Computed values

## Sr4Mg3Ag in P4/mmm, No. 123
PET-OMAD-S (machine-learned potential) results
lowest q = 0 optical phonon frequency ν_opt (minus sign if imaginary): 47.07 1/cm

## Ta2V3W in R-3m, No. 166, neutral Ta on the W site (Ta_W), supercell of 24 atoms
r2SCAN meta-GGA results
average outward movement of the atoms coordinating the defect site: 0.023 Å
largest displacement of a host atom: 0.024 Å

## Y6CuSe3S2 in C2/m, No. 12, (010) slab, film thickness 5.9 Å
GGA-PBEsol results
surface formation energy: 1.15 J m-2

## V2Ni3PtSi6 in Fmm2, No. 42
PET-OMat-S (machine-learned potential) results
polycrystalline shear wave velocity: 3.035 km s⁻¹
elastic-constant Debye temperature T_D: 418.8 K

## CuAsSe in Pnma
r2SCAN meta-GGA results
unit-cell parameter a: 11.74 Å
unit-cell parameter b: 3.932 Å
lattice parameter c: 5.570 Å

## BaLiBiTe3 in P21/m, No. 11
HSE03 results
calculated E_gap: 1.61 eV

## Pt9CuSn2 in P4/mmm
SG4 results
DOS within ~0.4 eV of E_F: 0.767 states/eV per atom

## Hf2Zr2MoWIr2 in P-4m2, No. 115
r2SCAN-L results
cell volume per atom: 17.9 Å³ per atom

## HfTa4Nb2C7 in P-1, No. 2, neutral H in an interstitial position (H_i), 28-atom supercell, elemental reference states
optB88-vdW results
remark: doubtful: it includes the strain energy of another functional's geometry
E_f: 1.85 eV

## HfPtSe3Te in Cm, No. 8
MACE-MPA-0 (machine-learned potential) results
remark: doubtful: it includes the strain energy of another functional's geometry
enthalpy of formation: -0.73 eV atom⁻¹

## TiAl3, slab model of the (111) surface, thickness t ≈ 9 Å
v2-sregTM results
workfunction: 4.43 eV

## KScSe2 in P-3m1, (10-10) surface, 13.6 Å film
DFT-LDA results
E_vac − E_CBM: 3.54 eV

## Pb2SnSeTe2 in P3m1
r2SCAN meta-GGA results
cell volume per atom: 32.2 Å³ per atom

## Co5IrCu2Al6 in Pm, No. 6
GGA-PBEsol results
enthalpy of formation: -0.10 eV atom⁻¹

## Fe2Ni9Cu in P4/mmm, No. 123, neutral Cu on the Fe site (CuFe), supercell of 48 atoms
GGA-PBEsol results
DOS within ~0.4 eV of E_F: 0.990 states/eV per atom
spin polarization P close to the Fermi level: -51.23 %
total spin magnetic moment of the cell: 39.99 Bohr magnetons
largest atomic spin magnetic moment: 2.792 Bohr magnetons

## BaRhAl6 in P4/mmm, No. 123, neutral Ba vacancy (VBa), 32-atom supercell, elemental reference states
GGA-PBEsol results
remark: doubtful
E_f: 3.23 eV